Calculated properties

formula, symmetry, system, functional, remark, result
TaVO5, "Pnma, #62", "neutral missing vanadium atom, supercell of 28 atoms", HSE06, -, net spin moment of the cell 3 μB
Sc3YAl2N6, "Cm, #8", "carbon incorporated on the nitrogen sublattice (site 6 of 6), with 16.7% carbon", PBE, -, net spin moment of the cell 1 μB; largest spin moment on one atom 0.399 μB
high-temperature clinoenstatite (MgSiO3), C2/c, "N substituting for O (3-fold site), 4.17% N", LDA, -, net spin moment of the cell 1 μB; largest spin moment on one atom 0.818 μB
Mg2CoO4, "Fd-3m, #227", "neutral antisite magnesium on the cobalt sublattice, supercell of 28 atoms", MS2, -, net spin moment of the cell 6.951 μB; largest spin moment on one atom 3.146 μB
cubic perovskite BZO, -, "vanadium incorporated on the zirconium sublattice, substituted fraction x = 1/8", PBEsol, -, net spin moment of the cell 0.999 μB
Sc2InAlO6, "R3, #146", "hafnium incorporated on the scandium sublattice (site 1 of 2), substituted fraction x = 1/8", PBE, doubtful, net spin moment of the cell 0.481 μB; largest spin moment on one atom 0.113 μB
WMo3Se2Te6, "P3m1, #156", "iron incorporated on the tungsten sublattice, substituted fraction x = 1/4", rVV10, "doubtful: the moment doesn't fit the electron count, so bands are partly filled on this k-mesh", net spin moment of the cell 2.145 μB; largest spin moment on one atom 2.222 μB
Li2HfWO6, "R3, #146", "neutral lithium self-interstitial, supercell of 40 atoms", PBE, doubtful, net spin moment of the cell 0.190 μB; largest spin moment on one atom 0.058 μB
Pb2SnBr2I4, P3m1, "neutral I vacancy (site 2 of 4), 36-atom cell", LDA, -, net spin moment of the cell 0.992 μB; largest spin moment on one atom 0.265 μB
Al8P2As3Sb3, "P3m1, #156", "germanium incorporated on the arsenic sublattice (site 2 of 3), with 11.1% germanium", PBE, doubtful, net spin moment of the cell 0.125 μB; largest spin moment on one atom 0.010 μB
boron thiophosphate, "I222, #23", "germanium incorporated on the phosphorus sublattice, with 16.7% germanium", PBE, doubtful, net spin moment of the cell 0.408 μB; largest spin moment on one atom 0.057 μB
zinc blende aluminium phosphide, -, "zinc incorporated on the aluminum sublattice, substituted fraction x = 1/27", PBE, doubtful, net spin moment of the cell 0.158 μB; largest spin moment on one atom 0.009 μB
laurionite (HPbOCl), -, "antimony incorporated on the lead sublattice, substituted fraction x = 1/8", LDA, -, net spin moment of the cell 1 μB; largest spin moment on one atom 0.296 μB
TiSiC2, P3m1, "In substituting for Si (site 3 of 3), 16.7% In", PBE0, doubtful, net spin moment of the cell 0.000 μB; largest spin moment on one atom 0.000 μB
strontium titanium oxide, "P4mm, #99", "neutral missing strontium atom, supercell of 40 atoms", PBEsol+U, "doubtful: the moment doesn't fit the electron count, so bands are partly filled on this k-mesh", net spin moment of the cell 1.384 μB; largest spin moment on one atom 0.077 μB
LaY2AlO6, "R3, #146", "nitrogen incorporated on the oxygen sublattice (next to 1 Al, 1 La and 2 Y), with 16.7% nitrogen", PW91, -, net spin moment of the cell 1 μB; largest spin moment on one atom 0.723 μB
Cd2HgSeTe2, "P3m1, #156", "arsenic incorporated on the selenium sublattice, substituted fraction x = 1/4", revPBE, doubtful, net spin moment of the cell 0.103 μB; largest spin moment on one atom 0.025 μB
Al3GaO6, "Cm, #8", "germanium incorporated on the gallium sublattice, substituted fraction x = 1/4", LDA, -, net spin moment of the cell 0.926 μB; largest spin moment on one atom 0.300 μB
TiSi3C4, P3m1, "P substituting for C (site 4 of 4), 1 in 16", HSE03, doubtful, net spin moment of the cell 0.500 μB; largest spin moment on one atom 0.154 μB
LiLaTi2O6, Pmm2, "Nb substituting for Ti, 1 in 8", BLYP, "doubtful: the moment doesn't fit the electron count, so bands are partly filled on this k-mesh", net spin moment of the cell 0.511 μB; largest spin moment on one atom 0.074 μB
Mg4SSe3, R3m, "Sb substituting for Se (site 1 of 3), 1 in 12", MS2, "doubtful: the moment doesn't fit the electron count, so bands are partly filled on this k-mesh", net spin moment of the cell 0.779 μB; largest spin moment on one atom 0.223 μB
Mg2SSe, P-4m2, "Sb substituting for Se, 1 in 8", revTPSS, -, net spin moment of the cell 1 μB; largest spin moment on one atom 0.271 μB
geikielite (magnesium metatitanate), "R-3, #148", "antimony incorporated on the magnesium sublattice, substituted fraction x = 1/8", PBE, -, net spin moment of the cell 1 μB; largest spin moment on one atom 0.127 μB
perovskite KMgF3, Pm-3m, "neutral Mg vacancy, 40-atom cell", PBE+D3(BJ), -, net spin moment of the cell 1.977 μB; largest spin moment on one atom 0.209 μB
lanthanum yttriate, "P3m1, #156", "titanium incorporated on the yttrium sublattice, -1.2% equibiaxial strain parallel to (0001), Ti doping level 25%", AM05, -, net spin moment of the cell 1 μB; largest spin moment on one atom 0.426 μB
GeSi2O6, "C2, #5", "aluminum incorporated on the silicon sublattice, with 25% aluminum", PBEsol, -, net spin moment of the cell 1 μB; largest spin moment on one atom 0.198 μB
manganese(II) molybdate, "P2/c, #13", "niobium incorporated on the molybdenum sublattice, substituted fraction x = 1/4", PBE+U, not the ground state; doubtful, net spin moment of the cell 15 μB
K2AgBi, Cmcm, "neutral Bi vacancy, 32-atom cell", rSCAN, doubtful, net spin moment of the cell 0.251 μB; largest spin moment on one atom 0.007 μB
Na4BrCl3, "Pm-3m, #221", "tellurium incorporated on the chlorine sublattice, substituted fraction x = 1/12", PBE, -, net spin moment of the cell 1 μB; largest spin moment on one atom 0.476 μB
In5GaPAs5, "P3m1, #156", "neutral missing arsenic atom (site 3 of 5), supercell of 36 atoms", r2SCAN, "doubtful: the moment doesn't fit the electron count, so bands are partly filled on this k-mesh", net spin moment of the cell 0.875 μB; largest spin moment on one atom 0.097 μB
barium calcium tungsten oxide, "I4/m, #87", "neutral missing oxygen atom (6-fold site), supercell of 30 atoms", LDA, doubtful, net spin moment of the cell 0.244 μB; largest spin moment on one atom 0.084 μB
WMoS3Te, -, "tantalum incorporated on the tungsten sublattice in a sheet, with 25% tantalum", PBEsol, "doubtful: the moment doesn't fit the electron count, so bands are partly filled on this k-mesh", net spin moment of the cell 0.545 μB; largest spin moment on one atom 0.059 μB